DFT results

Task: estimate the r2SCAN meta-GGA result for LaMgZnNbN4 (P31).
Answer: shear modulus G 57 GPa and E-modulus 141 GPa

Q: What does r2SCAN+rVV10 give for La3AlO (Pm-3m)?
A: The shear modulus G is 42 GPa and the E-modulus is 106 GPa.